DFT results

| crystal | symmetry | system | observed | functional | remark | result |
|---|---|---|---|---|---|---|
| Zr2SrBaO6 | Amm2 | - | - | SevenNet-l3i5+D3(BJ) (machine-learned potential) | - | lowest ω_opt(Γ) (< 0 if imaginary) -32.44 cm-1 |
| Ge2N2O | Cmc21 | - | Ge2N2O (phase not stated): refractive index = 1.8 (film, GeO2 layer nitrided by long ammonia anneal) | DFT-PBEsol | - | lowest ω_opt(Γ) (< 0 if imaginary) 135.2 cm-1; mean electronic dielectric constant ε∞ 4.105; polarization-averaged long-wavelength refractive index 2.026 |
| magnesium silicon arsenide | R-3m | (0001)-plane biaxial strain: +3% | - | DFT-PBE | - | lowest ω_opt(Γ) (< 0 if imaginary) 102.6 cm-1 |
| α-cristobalite silicon(IV) oxide | P4_12_12 | under an applied pressure of 1.5 GPa | - | DFT-PBEsol | - | lowest ω_opt(Γ) (< 0 if imaginary) 71.75 cm-1 |
| 2H-copper scandium oxide | - | lattice fixed to that of CuInO2 | - | MACE-MPA-0 (machine-learned potential) | - | lowest ω_opt(Γ) (< 0 if imaginary) 53.83 cm-1 |
| GaAl7P8 | Pm | -1% uniaxial strain along [010] | - | DFT-r2SCAN | - | lowest ω_opt(Γ) (< 0 if imaginary) 99.18 cm-1; mean electronic dielectric constant ε∞ 7.612; polarization-averaged long-wavelength refractive index 2.759 |
| copper thiogallate | P3m1 | - | - | SevenNet-l3i5 (machine-learned potential) | - | lowest ω_opt(Γ) (< 0 if imaginary) 62.78 cm-1 |
| HfTiB4 | P6/mmm | - | - | WC | - | lowest ω_opt(Γ) (< 0 if imaginary) 226.4 cm-1 |
| Cu2Th | P6/mmm | - | - | DFT-r2SCAN | - | lowest ω_opt(Γ) (< 0 if imaginary) 119.3 cm-1 |
| lithium hexafluoroaurate | R-3 | (0001)-plane biaxial strain: +0.8% | - | DFT-r2SCAN | - | lowest ω_opt(Γ) (< 0 if imaginary) 123.2 cm-1 |
| Hf2ZrN4 | Pm | - | - | PET-OMat-S (machine-learned potential) | - | lowest ω_opt(Γ) (< 0 if imaginary) 65.09 cm-1 |
| Ag3Ir3Sb2 | P4mm | - | - | MACE-MPA-0 (machine-learned potential) | - | lowest ω_opt(Γ) (< 0 if imaginary) 51.14 cm-1 |
| ReVSr2O6 | Fm-3m | - | - | DFT-PBEsol | - | lowest ω_opt(Γ) (< 0 if imaginary) 86.29 cm-1 |
| cubic Li3Bi | Fm-3m | +2.4% biaxial strain in the (001) plane | - | DFT-PBE | - | lowest ω_opt(Γ) (< 0 if imaginary) 144.0 cm-1 |
| InLi4H4 | I4/m | - | - | PET-OMat-S (machine-learned potential) | - | lowest ω_opt(Γ) (< 0 if imaginary) 128.8 cm-1 |
| cobalt monotelluride | P6_3/mmc | - | - | PET-OMat-S (machine-learned potential) | - | lowest ω_opt(Γ) (< 0 if imaginary) 94.28 cm-1 |
| ScSbO4 | I4_1/amd | - | - | DFT (LDA) | - | lowest ω_opt(Γ) (< 0 if imaginary) 52.78 cm-1 |
| MoNbS4 | P-6m2 | (0001)-plane biaxial strain: +3% | - | PBE+D3(BJ) | - | lowest ω_opt(Γ) (< 0 if imaginary) 26.44 cm-1 |
| PdRuGeSi | Pmn2_1 | - | - | SevenNet-0 (machine-learned potential) | - | lowest ω_opt(Γ) (< 0 if imaginary) 60.14 cm-1 |
| HfO2 | P42/nmc | +1.6% uniaxial strain along [100], other dimensions held | unstrained HfO2 (phase not stated): electronic permittivity = 4 (from refractive index squared), refractive index = 2.122 (at 589 nm) | DFT-PBEsol | - | lowest ω_opt(Γ) (< 0 if imaginary) -44.26 cm-1; mean electronic dielectric constant ε∞ 5.179; polarization-averaged long-wavelength refractive index 2.276 |
| CdSnSSe | - | atomically thin sheet, strained +0.8% along both in-plane axes | - | PET-OMat-S (machine-learned potential) | - | lowest ω_opt(Γ) (< 0 if imaginary) 64.99 cm-1 |
| Pt3S2Se4 | C2/m | -0.8% biaxial strain in the (001) plane | - | PET-MAD-S 1.6+D3(BJ) (machine-learned potential) | doubtful: it relaxed to a cell whose proportions differ from the given one's by over 8% | lowest ω_opt(Γ) (< 0 if imaginary) 88.17 cm-1 |
| Mg5Zn2Se7 | Immm | - | - | SevenNet-l3i5 (machine-learned potential) | - | lowest ω_opt(Γ) (< 0 if imaginary) -66.56 cm-1 |
| titanium disulphide | P-3m1 | under biaxial strain of +3% in the (0001) plane, other dimensions fixed | - | GFN1-xTB (tight binding) | doubtful: it relaxed to a cell whose proportions differ from the given one's by over 8% | lowest ω_opt(Γ) (< 0 if imaginary) 204.5 cm-1 |
| In2GaAlSb4 | Pmm2 | - | - | DFT (LDA) | - | lowest ω_opt(Γ) (< 0 if imaginary) 41.00 cm-1 |
| ordered AlAs0.5Sb0.5 | R3m | - | - | DFT-PBE | - | lowest ω_opt(Γ) (< 0 if imaginary) 61.80 cm-1 |
| cadmium germanium nitride | P3m1 | - | - | DFT-PBEsol | - | lowest ω_opt(Γ) (< 0 if imaginary) 82.17 cm-1 |
| AgCsGe2Cl6 | P4/mmm | - | - | MACE-MPA-0 (machine-learned potential) | - | lowest ω_opt(Γ) (< 0 if imaginary) -114.5 cm-1 |
| GaCaGeH | P3m1 | - | - | PBE+D3 | - | lowest ω_opt(Γ) (< 0 if imaginary) 138.9 cm-1 |
| Al2CuIr | P4/mmm | under an applied pressure of 2 GPa | - | PET-MAD-S 1.6 (machine-learned potential) | - | lowest ω_opt(Γ) (< 0 if imaginary) 122.2 cm-1 |
| ordered Ga0.5Al0.5N | P3m1 | - | - | PET-OMat-S+D3(BJ) (machine-learned potential) | - | lowest ω_opt(Γ) (< 0 if imaginary) 182.4 cm-1 |
| RuZrSr2O6 | I4/m | - | - | SevenNet-l3i5 (machine-learned potential) | - | lowest ω_opt(Γ) (< 0 if imaginary) -51.47 cm-1 |